First-principles data

Crystal, Symmetry, Case, Functional, Result
Mg2Sn2Se3Te, Amm2, -, r2SCAN+rVV10, density of states within about 0.2 eV of the Fermi level 0.014 states/eV per atom
epsilon-In2S3, -, uniaxial strain ∥ [11-20]: -1%, PBEsol, "hole mass (harmonic mean over directions) 0.657 m_e; energy relative to the unstrained cell 0.547 meV/atom; uniaxial stress, positive in tension -0.769 GPa"